| crystal | case | theory | remark | result |
|---|---|---|---|---|
| a-Ga-Zn-O (cation ratio Ga:Zn = 1:5) | Zn atom (bonded to 4 O; 2.81 Å from the defect) at interstitial H (charge +1; as a hydroxyl; nearest metals Zn at 2.4 Å, Ga at 2.5 Å, Zn at 2.6 Å, Ga at 2.6 Å and Zn at 2.8 Å) | LAK on r2SCAN geometries | such values missed their lab check; a learned potential made the glass | ⁶⁷Zn quadrupolar coupling constant C_Q 21.8 MHz |
| amorphous In-Zn oxide (In:Zn = 1:2) | Zn atom (bonded to 4 O; 3.62 Å from the defect) at an O vacancy holding one H (charge -1; as H on metal; the missing O was bonded to 2 In and 2 Zn; nearest metals Zn at 1.9 Å, In at 1.9 Å, Zn at 2.4 Å, In at 2.6 Å and Zn at 3.0 Å) | DFT-r2SCAN | such values missed their lab check; a learned potential made the glass; it may ionize in a larger cell; metals trap two of the electrons, and in HSE06 such forms are almost never as stable as charge +1 | ⁶⁷Zn quadrupolar coupling constant C_Q 22.0 MHz; asymmetry parameter of the nuclear quadrupole interaction 0.60 |
| a-In-Zn-O (cation ratio In:Zn = 1:1) | Zn atom (bonded to 4 O; 3.75 Å from the defect) at interstitial H (charge -1; as H on metal; nearest metals Zn at 1.6 Å, In at 1.9 Å, Zn at 2.2 Å, In at 3.2 Å and In at 3.2 Å) | LAK on r2SCAN geometries | such values missed their lab check; a learned potential made the glass; usually not the lowest form at this charge | ⁶⁷Zn quadrupolar coupling constant C_Q 36.7 MHz |
| a-In-Zn-O (cation ratio In:Zn = 1:5) | Zn atom (bonded to 4 O; to 5 O without the defect; 2.31 Å from the defect) at an O vacancy (charge 0; the missing O was bonded to 2 In and 2 Zn; nearest metals Zn at 1.7 Å, In at 1.9 Å, In at 2.3 Å, Zn at 2.3 Å and Zn at 2.9 Å) | LAK on r2SCAN geometries | such values missed their lab check; a learned potential made the glass; it may ionize in a larger cell | ⁶⁷Zn quadrupolar coupling constant C_Q 14.0 MHz |
| a-Ga-Zn-O (cation ratio Ga:Zn = 1:1) | Zn atom (bonded to 4 O at 1.94 to 2.14 Å) (the higher in coupling of 2 such), quenched structure 4, no defects | HSE06 on r2SCAN geometries | such values missed their lab check; a learned potential made the glass | ⁶⁷Zn quadrupolar coupling constant C_Q 18.5 MHz |
| amorphous mixed oxide of indium, gallium and zinc in the atomic proportions 2:1:1 | Zn atom (bonded to 4 O; 3.11 Å from the defect) at an O vacancy with one H 2.6 Å away (charge -1; as H on metal; the missing O was bonded to 2 In and 2 Zn; the metals nearest to the vacant site are Zn at 1.6 Å, In at 1.9 Å, In at 2.1 Å, Zn at 2.5 Å and Zn at 3.5 Å) | HSE06 on r2SCAN geometries | such values missed their lab check; a learned potential made the glass; metals trap two of the electrons, and in HSE06 such forms are almost never as stable as charge +1 | ⁶⁷Zn quadrupolar coupling constant C_Q -18.7 MHz |
| a-In-Zn-O (cation ratio In:Zn = 2:1) | Zn atom (bonded to 5 O; to 4 O without the defect; 2.84 Å from the defect) at interstitial H (charge -1; as a hydroxyl; nearest metals Zn at 2.4 Å, In at 2.5 Å, Zn at 2.8 Å, Zn at 2.8 Å and Zn at 2.9 Å) | LAK on r2SCAN geometries | such values missed their lab check; a learned potential made the glass; it may ionize in a larger cell; metals trap two of the electrons, and in HSE06 such forms are almost never as stable as charge +1; includes a lasting rearrangement of the glass | ⁶⁷Zn quadrupolar coupling constant C_Q -9.8 MHz |
| amorphous In-Ga-Zn oxide (In:Ga:Zn = 2:1:2) | Zn atom (bonded to 4 O; 3.71 Å from the defect) at an O vacancy (charge +2; the missing O was bonded to 2 In, 1 Ga and 1 Zn; nearest metals Ga at 2.1 Å, Zn at 2.4 Å, In at 2.4 Å, In at 2.7 Å and Ga at 3.0 Å) | HSE06 on r2SCAN geometries | such values missed their lab check; a learned potential made the glass; includes a lasting rearrangement of the glass | ⁶⁷Zn quadrupolar coupling constant C_Q 31.3 MHz |
| a-In-Zn-O (cation ratio In:Zn = 5:1) | Zn atom (bonded to 4 O; 3.04 Å from the defect) at an O vacancy (charge 0; the missing O was bonded to 3 In; nearest metals In at 1.8 Å, In at 1.9 Å, In at 2.4 Å, Zn at 3.0 Å and In at 3.8 Å) | LAK on r2SCAN geometries | such values missed their lab check; a learned potential made the glass | ⁶⁷Zn quadrupolar coupling constant C_Q -20.7 MHz |
| amorphous mixed oxide of indium, gallium and zinc in the atomic proportions 1:4:1 | Zn atom (bonded to 4 O; 3.21 Å from the defect) at interstitial H (charge -1; as H on metal; nearest metals Ga at 1.8 Å, In at 1.9 Å, Ga at 2.8 Å, Ga at 3.0 Å and Zn at 3.2 Å) | DFT-r2SCAN | such values missed their lab check; a learned potential made the glass; usually not the lowest form at this charge | ⁶⁷Zn quadrupolar coupling constant C_Q 20.1 MHz; asymmetry parameter of the nuclear quadrupole interaction 0.52 |
| amorphous mixed oxide of indium, gallium and zinc in the atomic proportions 1:1:2 | Zn atom (bonded to 4 O; 3.06 Å from the defect) at an O vacancy (charge +2; the missing O was bonded to 2 Ga and 1 Zn; nearest metals Zn at 2.6 Å, Ga at 2.9 Å, Ga at 3.0 Å, Zn at 3.1 Å and Zn at 3.2 Å) | DFT-r2SCAN | such values missed their lab check; a learned potential made the glass; includes a lasting rearrangement of the glass | ⁶⁷Zn quadrupolar coupling constant C_Q -14.7 MHz; asymmetry parameter of the nuclear quadrupole interaction 0.42 |
| amorphous In-Ga-Zn oxide (In:Ga:Zn = 1:3:6) | Zn atom (bonded to 4 O; 2.78 Å from the defect) at interstitial H (charge -1; as a hydroxyl; nearest metals Ga at 2.3 Å, Zn at 2.3 Å, Zn at 2.6 Å, Zn at 2.7 Å and Zn at 2.8 Å) | LAK on r2SCAN geometries | such values missed their lab check; a learned potential made the glass; metals trap two of the electrons, and in HSE06 such forms are almost never as stable as charge +1 | ⁶⁷Zn quadrupolar coupling constant C_Q 26.0 MHz |
| amorphous mixed oxide of indium, gallium and zinc in the atomic proportions 1:2:1 | Zn atom (bonded to 4 O; 3.11 Å from the defect) at interstitial H (charge -1; as a hydroxyl; nearest metals Ga at 2.5 Å, In at 2.7 Å, In at 3.0 Å, Ga at 3.1 Å and Zn at 3.1 Å) | HSE06 on r2SCAN geometries | such values missed their lab check; a learned potential made the glass; it may ionize in a larger cell; metals trap two of the electrons, and in HSE06 such forms are almost never as stable as charge +1 | ⁶⁷Zn quadrupolar coupling constant C_Q -23.2 MHz |
| a-Ga-Zn-O (cation ratio Ga:Zn = 2:1) | Zn atom (bonded to 4 O; 3.10 Å from the defect) at an O vacancy (charge +2; the missing O was bonded to 2 Ga and 1 Zn; nearest metals Ga at 2.3 Å, Ga at 2.5 Å, Ga at 2.6 Å, Zn at 3.1 Å and Ga at 3.4 Å) | DFT-r2SCAN | such values missed their lab check; a learned potential made the glass | ⁶⁷Zn quadrupolar coupling constant C_Q 20.6 MHz; asymmetry parameter of the nuclear quadrupole interaction 0.63 |
| a-Ga-Zn-O (cation ratio Ga:Zn = 1:2) | Zn atom (bonded to 4 O; 3.89 Å from the defect) at an O vacancy holding one H (charge +1; as H on metal; the missing O was bonded to 1 Ga and 2 Zn; nearest metals Ga at 1.7 Å, Zn at 1.9 Å, Zn at 3.3 Å, Zn at 3.3 Å and Ga at 3.3 Å) | DFT-r2SCAN | such values missed their lab check; a learned potential made the glass | ⁶⁷Zn quadrupolar coupling constant C_Q 21.9 MHz; asymmetry parameter of the nuclear quadrupole interaction 0.34 |
| a-In-Zn-O (cation ratio In:Zn = 1:3) | Zn atom (bonded to 4 O; to 5 O without the defect; 2.47 Å from the defect) at an O vacancy (charge +2; the missing O was bonded to 2 In and 2 Zn; nearest metals In at 2.4 Å, In at 2.5 Å, Zn at 2.5 Å, Zn at 2.9 Å and Zn at 2.9 Å) | LAK on r2SCAN geometries | such values missed their lab check; a learned potential made the glass; the sign means little, as η is near 1 | ⁶⁷Zn quadrupolar coupling constant C_Q 12.3 MHz |
| amorphous mixed oxide of indium, gallium and zinc in the atomic proportions 2:1:3 | Zn atom (bonded to 4 O; 3.43 Å from the defect) at interstitial H (charge +1; as a hydroxyl; nearest metals Ga at 2.4 Å, In at 2.5 Å, Zn at 2.6 Å, Zn at 2.7 Å and In at 3.2 Å) | DFT-r2SCAN | such values missed their lab check; a learned potential made the glass; includes a lasting rearrangement of the glass | ⁶⁷Zn quadrupolar coupling constant C_Q 24.4 MHz; asymmetry parameter of the nuclear quadrupole interaction 0.50 |
| amorphous mixed oxide of indium, gallium and zinc in the atomic proportions 1:3:2 | Zn atom (bonded to 4 O; 3.63 Å from the defect) at an O vacancy (charge +2; the missing O was bonded to 1 In, 1 Ga and 2 Zn; nearest metals Ga at 2.0 Å, Zn at 2.1 Å, Zn at 2.5 Å, In at 2.7 Å and Ga at 3.5 Å) | LAK on r2SCAN geometries | such values missed their lab check; a learned potential made the glass; includes a lasting rearrangement of the glass | ⁶⁷Zn quadrupolar coupling constant C_Q 22.9 MHz |
| a-Ga-Zn-O (cation ratio Ga:Zn = 5:1) | Zn atom (neighbours O at 1.93, 1.93, 2.06 and 2.15 Å; nearest metal Ga at 3.09 Å; 2.27 Å from the defect) at an O vacancy (charge +2; the missing O was bonded to 3 Ga and 1 Zn; nearest metals Zn at 2.3 Å, Ga at 2.4 Å, Ga at 2.5 Å, Ga at 2.6 Å and Ga at 3.2 Å) | HSE06 on r2SCAN geometries | such values missed their lab check; a learned potential made the glass; includes a lasting rearrangement of the glass | ⁶⁷Zn quadrupolar coupling constant C_Q -27.4 MHz; asymmetry parameter of the nuclear quadrupole interaction 0.43 |
| amorphous mixed oxide of indium, gallium and zinc in the atomic proportions 1:1:4 | Zn atom (bonded to 5 O; to 4 O without the defect; 2.94 Å from the defect) at interstitial H (charge -1; as a hydroxyl; nearest metals Zn at 2.3 Å, Zn at 2.5 Å, Zn at 2.5 Å, Zn at 2.6 Å and Ga at 2.9 Å) | LAK on r2SCAN geometries | such values missed their lab check; a learned potential made the glass; it may ionize in a larger cell; metals trap two of the electrons, and in HSE06 such forms are almost never as stable as charge +1; includes a lasting rearrangement of the glass | ⁶⁷Zn quadrupolar coupling constant C_Q -15.5 MHz |
| amorphous mixed oxide of indium, gallium and zinc in the atomic proportions 5:1:3 | Zn atom (neighbours O at 1.88, 1.89 and 2.02 Å; nearest metal Zn at 2.97 Å; 2.39 Å from the defect) at an O vacancy (charge +2; the missing O was bonded to 2 In and 2 Zn; nearest metals Zn at 2.4 Å, In at 2.6 Å, Zn at 2.6 Å, In at 2.7 Å and In at 3.3 Å) | DFT-r2SCAN | such values missed their lab check; a learned potential made the glass; includes a lasting rearrangement of the glass | ⁶⁷Zn quadrupolar coupling constant C_Q 49.2 MHz; asymmetry parameter of the nuclear quadrupole interaction 0.68 |
| a-InGaZnO4 obtained at a quenching rate of 3 K ps⁻¹ | Zn atom (bonded to 4 O; 2.27 Å from the defect) at an O vacancy (charge +2; the missing O was bonded to 2 In, 1 Ga and 1 Zn; nearest metals Zn at 2.3 Å, Ga at 2.3 Å, In at 2.4 Å, In at 2.4 Å and Zn at 3.7 Å) | LAK on r2SCAN geometries | such values missed their lab check; a learned potential made the glass | ⁶⁷Zn quadrupolar coupling constant C_Q -29.0 MHz |